{"compound": "alpha-lithium aluminate", "method": "DFT-LDA", "lowest optical phonon frequency at Γ (imaginary shown as negative) [1/cm]": 266.1, "mean clamped-ion dielectric constant": 3.084, "zero-frequency electronic refractive index (directional average)": 1.756, "birefringence (ne − no)": -0.049, "expt.": "LiAlO2 (phase not stated): refractive index = 1.6223 (at 589 nm, middle principal value)"}
{"compound": "cobalt tetraphosphide", "space_group": "Immm, No. 71", "method": "DFT (PBE)", "lowest optical phonon frequency at Γ (imaginary shown as negative) [1/cm]": -137.7}
{"compound": "Al3P2Sb", "space_group": "P3m1", "system": "on the lattice of Ga3P2Sb", "method": "DFT (PBE)", "remark": "doubtful", "static dielectric constant ε0": 11.8}
{"compound": "TaW", "space_group": "Cmmm", "system": "on the lattice of HfW", "method": "DFT-LDA", "average DOS within approximately ±0.2 eV of the Fermi level [states/eV per atom]": 0.760, "⟨vF⟩ [10⁵ m/s]": 6.318}